B substituting for Si at the Σ5 (310)[001] symmetric tilt grain boundary in diamond-cubic Si, most stable site, charge 0, one solute atom per 0.94 nm²
functional: r2SCAN
remark: a carrier is delocalized, so it depends on the cell's size
smallest B-Si spacing around the B solute: 2.04 Å
net atomic charge of the B solute (Bader): -1.72 e
Voronoi atomic volume of segregated B: 14.3 Å3